{"formula": "a-SiO₂ (4.1 OH/nm²)", "case": "reaction O-[C5H13O2Si]* + Hf(OtBu)4 → O-Hf(OtBu)3* + [C5H13O2Si]OtBu (Hf(OtBu)4 = tetrakis(tert-butoxo)hafnium) at a full inhibitor layer of trimethoxy(propyl)silane (bound by Si(nPr)(OMe)3 + H* → SiC5H13O2* + CH4O; 2.8 per nm²), cell footprint 1.45 nm², gas pressure set to 10 Pa", "xc": "transition-state theory on optB88-vdW//r2SCAN+rVV10", "remark": "not checked against measurements; from a constrained structure, not a true saddle; one patch of a glass that a learned potential made; the final products' energy is unknown; the slab has a lower form; with estimated vibrations", "log10 of the site-normalised net rate (s⁻¹) at 150 °C, parallel reactions not considered": -58.9, "log10 of the site-normalised net rate (s⁻¹) at 250 °C, parallel reactions not considered": -49.2, "log10 of the site-normalised net rate (s⁻¹) at 350 °C, parallel reactions not considered": -42.6}